Calculated properties

cubic GdAuCu4 in F-43m, No. 216, Cu(Au)[0] center, supercell size: 24 atoms, reference: pure elements by r2SCAN (remark: doubtful: it includes the strain energy of another functional's geometry) => formation energy 1.01 eV
tetragonal Sr2Pd4GeBi3 in P-4m2, No. 115, Va(Pd)[0] center (site 2 of 3), supercell size: 30 atoms, reference: pure elements by MS-B86bl (remark: doubtful: it includes the strain energy of another functional's geometry) => formation energy 0.72 eV
tetragonal TiPd3Zn2 in P4/mmm, No. 123, Va(Pd)[0] center (next to 4 Pd and 8 Zn), supercell size: 24 atoms, reference: pure elements by r2SCAN => formation energy 1.55 eV
tetragonal Y2GaSi2 in P4/mbm, No. 127, H(i)[0] center, supercell size: 30 atoms, reference: pure elements by HSE06 (remark: doubtful: it includes the strain energy of another functional's geometry) => formation energy 0.31 eV
tetragonal Ca2Pd4InSb3 in P-4m2, No. 115, In(Pd)[0] center (site 3 of 3), supercell size: 30 atoms, reference: pure elements by r2SCAN+rVV10+SOC (remark: doubtful: it includes the strain energy of another functional's geometry) => formation energy 1.30 eV
monoclinic CdHg6Te7 in Cm, No. 8, Va(Hg)[0] center (site 6 of 6), supercell size: 42 atoms, reference: pure elements by MS0 (remark: doubtful: it includes the strain energy of another functional's geometry) => formation energy 1.87 eV
hexagonal Zr5CuSb3 in P6_3/mcm, No. 193, Va(Cu)[0] center, supercell size: 36 atoms, reference: pure elements by HSE06 (remark: doubtful: it includes the strain energy of another functional's geometry) => formation energy 0.90 eV
Ta2Ru5Co in P4/mmm, neutral Ta vacancy (next to 4 Co and 8 Ru), 32-atom cell, from the pure elements by MACE-MPA-0 (machine-learned potential) => formation energy 4.23 eV
orthorhombic magnesium molybdate (MgMoO4) in Cmcm, No. 63, Cu(i)[0] center, supercell size: 36 atoms, reference: pure elements by PBEsol => formation energy 2.33 eV
trigonal GaAl5P2As4 in P3m1, No. 156, Va(Al)[0] center (site 2 of 5), supercell size: 48 atoms, reference: pure elements by r2SCAN+D3(BJ)-ATM (remark: doubtful) => formation energy 4.34 eV
rhombohedral Sc4Ru3Ga in R-3m, No. 166, Ru(Sc)[0] center (next to 1 Ga, 7 Ru and 6 Sc), supercell size: 32 atoms, reference: pure elements by HSE06 (remark: doubtful: it includes the strain energy of another functional's geometry) => formation energy 2.58 eV
triclinic CaSc2Zr3N6 in P-1, No. 2, H(i)[0] center, supercell size: 36 atoms, reference: pure elements by r2SCAN => formation energy 1.10 eV
tetragonal La4Cu2O in I4/mmm, No. 139, Va(O)[0] center, supercell size: 35 atoms, reference: pure elements by r2SCAN => formation energy 6.79 eV
tetragonal Sc2FeAu in P4/mmm, No. 123, Va(Fe)[0] center, supercell size: 32 atoms, reference: pure elements by r2SCAN+rVV10 => formation energy 0.35 eV
tetragonal ScZrSi in P4/nmm, No. 129, Va(Sc)[0] center, supercell size: 24 atoms, reference: pure elements by r2SCAN => formation energy 3.78 eV
tetragonal La2Ni2Sn in P4/mbm, No. 127, Va(Ni)[0] center, supercell size: 30 atoms, reference: pure elements by HSE06 (remark: doubtful: it includes the strain energy of another functional's geometry) => formation energy 0.34 eV